Simulation summary

Pca2_1 HfO$_{2}$ (101) slab in vacuum (8 cation layers), polarization along c, per 36 Å² cell: 1 H$_{2}$O on each side, 1 H⁺ removed from the positive side and added to the negative side; r2SCAN+rVV10 (remark: not checked against measurements; sensitive to the arrangement of H; the k-mesh can miss a band edge); ionization potential E$_{vac}$ − E$_{VBM}$ at the positively polarized surface: 6.32 eV; ionization potential of the negatively polarized surface: 6.58 eV; electron affinity (positive polarization face): 1.68 eV; depth of the conduction band minimum below the vacuum level of the negative polar face: 1.94 eV; theoretical electronic band gap (counting any surface states): 4.65 eV